DFT results

We ran HSE06 on β-gallium(III) nitride and found that its calculated energy band gap is 3.06 eV. In experiments on it, the band gap is 3.23 eV (zincblende, 298 K).
We ran WC on rubidium bromide in P6_3/mmc and found that its calculated energy band gap is 3.97 eV. When RbBr (Fm-3m) is measured, the band gap is 7.7 eV (single crystal).
When Ti2Nb2Ru in I4/mmm is calculated with HSE06, the calculated energy band gap is 0.00 eV.
When carbon in Fd-3m (+2.4% uniaxial strain parallel to [111]) is calculated with HSE06, the calculated energy band gap is 5.29 eV. When unstrained C (diamond, Fd-3m) is measured, the band gap is 5.5 eV (298 K).
We ran HSE06 on ordered AlAs0.25P0.75 in Amm2 and found that its calculated energy band gap is 2.03 eV.
We ran r2SCAN+D3(BJ)-ATM on Hf3B4 in Immm and found that its calculated energy band gap is 0.00 eV.
We ran HISS on V6In2N in Fm-3m and found that its calculated energy band gap is 0.00 eV.
When Hg5SSeTe3 in R3m (-1% uniaxial strain parallel to [0001]) is calculated with HSE06, the calculated energy band gap is 0.00 eV.
We ran r²SCAN on ordered In0.875Al0.125 in P-6m2 and found that its calculated energy band gap is 0.00 eV.
When Cd6Be2Se5Te3 in P3m1 is calculated with r2SCAN0, the calculated energy band gap is 1.87 eV.
When AgAuS in P2_1/m (-1% biaxial strain parallel to (100)) is calculated with LDA, the calculated energy band gap is 0.17 eV.
We ran HSE06 on tricopper silicide in I4/mmm and found that its calculated energy band gap is 0.00 eV.